Simulation summary

formula & case & theory & result \\
\hline
w-LiI with a 180° domain wall on (10$\bar{1}$0) & the zigzag inversion boundary IDB* & r2SCAN+rVV10 & ⟨d(Li)⟩ in the domain interior 2.752 Å; mean Li bond length at the domain wall 2.752 Å; mean bond length about Li atoms at the energy maximum along the wall-migration path 2.737 Å \\
the 180° domain wall on (11-20) in R3c Li0.909Na0.091NbO3 & the Y wall, one random arrangement of 220 sites & r2SCAN+rVV10 & ⟨d(Li)⟩ in the domain interior 2.146 Å; ⟨d(Nb)⟩ in the domain interior 2.004 Å; ⟨d(Na)⟩ in the domain interior 2.280 Å; mean Li bond length at the domain wall 2.162 Å; mean Nb bond length at the domain wall 1.992 Å; mean Na bond length at the domain wall 2.315 Å \\
180° domain wall lying on (11$\bar{2}$0) in R3c LiTaO$_3$ & the Y wall, at +2% biaxial strain across the polar axis & r2SCAN+rVV10 & ⟨d(Li)⟩ in the domain interior 2.188 Å; ⟨d(Ta)⟩ in the domain interior 1.994 Å; mean Li bond length at the domain wall 2.207 Å; mean Ta bond length at the domain wall 1.989 Å; mean bond length about Li atoms at the energy maximum along the wall-migration path 2.199 Å; mean bond length about Ta atoms at the energy maximum along the wall-migration path 1.989 Å \\